monoclinic cobalt diantimonide [P2₁/c] by DFT-PBEsol -> DOS within ~0.4 eV of E_F 0.276 states/eV per atom
BaAu₃Ge [P4/nmm], point defect In_{Au} (site 1 of 3), In doping level: 16.7% by hybrid DFT (HSE06) -> DOS within ~0.4 eV of E_F 0.367 states/eV per atom
Ru6IrAg [P4/mmm], neutral Ru-on-Ag antisite, 32-atom cell by HSEsol -> DOS within ~0.4 eV of E_F 0.840 states/eV per atom
Zr₆GaAl [P-6m2], point defect Ga_{Zr}⁰ (site 1 of 2), 48 atoms per supercell by optB86b-vdW -> DOS within ~0.4 eV of E_F 0.913 states/eV per atom
Ta₃Cd₂ [I4/mmm] by DFT-PBEsol -> DOS within ~0.4 eV of E_F 0.553 states/eV per atom
HfZrNbN₃ [P-6m2], point defect W_{Hf}, 1 in every 8 substituted by DFT (r2SCAN) -> DOS within ~0.4 eV of E_F 0.269 states/eV per atom
Zr₆CoIn₂ [P-62m], point defect Mg_{In}, Mg doping level: 25% by DFT-PBEsol -> DOS within ~0.4 eV of E_F 1.131 states/eV per atom
Ba5La3S8 [R-3m], Cs substituting for Ba (site 2 of 3), 1 in 10 by DFT-PBEsol -> DOS within ~0.4 eV of E_F 0.304 states/eV per atom
YWC₂ [Pnma] by mTASK -> DOS within ~0.4 eV of E_F 0.278 states/eV per atom
C15 TaV₂, point defect Mg_{V}, 1 in every 16 substituted by r2SCAN+rVV10 -> DOS within ~0.4 eV of E_F 1.054 states/eV per atom
L12 Pt₃Ag, point defect Re_{Pt}, 1 in every 24 substituted by hybrid DFT (HSE06) -> DOS within ~0.4 eV of E_F 0.598 states/eV per atom
Fe₂TlS₂ [I4/mmm] by DFT (LDA) -> DOS within ~0.4 eV of E_F 0.501 states/eV per atom
CoMoP2 [P63/mmc] by vdW-DF-C09 -> DOS within ~0.4 eV of E_F 0.410 states/eV per atom
PtCd₃Ag [Cm] by SOGGA -> DOS within ~0.4 eV of E_F 0.284 states/eV per atom
Ta₂MoMnRu₂ [I4mm] by HISS -> DOS within ~0.4 eV of E_F 0.483 states/eV per atom
TaCr2 [Fd-3m], Li substituting for Cr, 25% Li by optPBE-vdW -> DOS within ~0.4 eV of E_F 0.957 states/eV per atom